Computed values

Formula, System, Method, Remark, Result
M-fergusonite TbNbO₄(010) slab, "terminated by 2 O over Tb, from the bulk band edges", DFT-r2SCAN, 4f levels left out, electron affinity 3.49 eV
chalcopyrite InAlAs₂, v_{Al}, r2SCAN+rVV10 with HSE06 band edges, further charges may be stable, zero phonon line (electron capture at charge -1) 1.06 eV; relaxation energy (electron capture at charge -1) 0.13 eV; mean phonon energy (electron capture at charge -1) 25 meV; lower bound on the Huang Rhys factor (electron capture at charge -1) 5.3; classical barrier to nonradiative capture (electron capture at charge -1) 1.66 eV; emission peak if radiative (electron capture at charge -1) 0.93 eV